{"compound": "PdRhSi2Sr", "space_group": "No. 119", "method": "DFT-r2SCAN", "absorption cross section per particle volume (C_abs/V) for a small sphere immersed in water, 400 to 700 nm [μm²/μm³]": 26, "absorption cross section per particle volume (C_abs/V) for a small sphere immersed in water, 700 to 1350 nm [μm²/μm³]": 7.2}